{"compound": "β-LiFePO4", "method": "r²SCAN+U", "effective mass of electrons [m_0]": 48.00}
{"compound": "K2LiAl3F12", "space_group": "R-3m", "method": "r2SCAN", "effective mass of electrons [m_0]": 0.61}
{"compound": "In2GeSe", "space_group": "I-42d", "method": "r²SCAN+rVV10", "effective mass of electrons [m_0]": 0.03}
{"compound": "Tl2CdUBr8", "space_group": "P2/m", "method": "r²SCAN+U", "effective mass of electrons [m_0]": 11.00}
{"compound": "Sr(N3)2", "space_group": "Fddd", "method": "r2SCAN", "effective mass of electrons [m_0]": 0.85}
{"compound": "Ca2OsN4", "space_group": "P2_1", "method": "r2SCAN", "effective mass of electrons [m_0]": 0.94}
{"compound": "SrBPO5", "space_group": "P3121", "method": "r2SCAN", "effective mass of electrons [m_0]": 0.50}
{"compound": "C18H20N2Se2", "space_group": "P-1", "method": "r²SCAN+rVV10", "effective mass of electrons [m_0]": 2.70}
{"compound": "CaPdGeO5", "space_group": "C2/c", "method": "r2SCAN", "effective mass of electrons [m_0]": 0.99}
{"compound": "HgCr2O7", "space_group": "P3_2", "method": "r²SCAN+rVV10", "effective mass of electrons [m_0]": 4.50}
{"compound": "CsCuPaTe3", "space_group": "Cmcm", "method": "r²SCAN+rVV10", "effective mass of electrons [m_0]": 7.40}
{"compound": "Ag5AuF6", "space_group": "C2/m", "method": "r2SCAN", "effective mass of electrons [m_0]": 1.10}
{"compound": "Na2BiInO4", "space_group": "P2/m", "method": "r2SCAN", "effective mass of electrons [m_0]": 0.60}
{"compound": "K2BeSnCl6", "space_group": "R3", "method": "r²SCAN+rVV10", "effective mass of electrons [m_0]": 1.50}
{"compound": "C22H44N2O4", "space_group": "P-1", "method": "r²SCAN+rVV10", "effective mass of electrons [m_0]": 3.40}
{"compound": "Cs2LiScI6", "space_group": "P-3m1", "method": "r²SCAN+rVV10", "effective mass of electrons [m_0]": 2.90}
{"compound": "PbSb2O6-type SrSb2O6", "space_group": "P-31m", "method": "r2SCAN", "effective mass of electrons [m_0]": 0.43}
{"compound": "Rb3Np(PO4)2", "space_group": "C2/m", "method": "r2SCAN", "effective mass of electrons [m_0]": 16.00}
{"compound": "Ga2S3", "space_group": "P6_122", "method": "r2SCAN", "effective mass of electrons [m_0]": 0.30}
{"compound": "CaScMo2O8", "space_group": "I-4", "method": "r²SCAN+U", "effective mass of electrons [m_0]": 4.30}
{"compound": "TlCeI4", "space_group": "C2/m", "method": "r²SCAN+rVV10", "effective mass of electrons [m_0]": 23.00}
{"compound": "FrTl5Br6", "space_group": "C2/m", "method": "r²SCAN+rVV10", "effective mass of electrons [m_0]": 0.53}
{"compound": "Mg3Ni3MnO8", "space_group": "R-3m", "method": "r²SCAN+U", "effective mass of electrons [m_0]": 1.10}
{"compound": "CrIrI6", "space_group": "C2", "method": "r²SCAN+U+rVV10", "effective mass of electrons [m_0]": 2.40}